1. RuTeS (Pbca), (001) surface: r²SCAN+rVV10 specific surface energy 1.10 J/m²